Calculated properties

gaseous PCl2(NiPr2), name: dichloro(diisopropylamino)phosphine; ωB97X-D3(BJ); Hirshfeld charge of the phosphorus atom 0.22 e; Hirshfeld atomic charge of each Cl -0.13 e; Hirshfeld fragment charge, NiPr₂ 0.03 e
gaseous PMe2(SiMe3)⁺, doublet, cation of: dimethyl(trimethylsilyl)phosphine; ωB97X-D3(BJ); Hirshfeld charge of the phosphorus atom 0.33 e; net Hirshfeld charge of each methyl (CH3) ligand 0.14 e; Hirshfeld q(SiMe3) 0.40 e; spin population (Hirshfeld) of the phosphorus atom 0.73; Hirshfeld fragment spin population per methyl ligand 0.08; Hirshfeld spin population on the trimethylsilyl ligand 0.10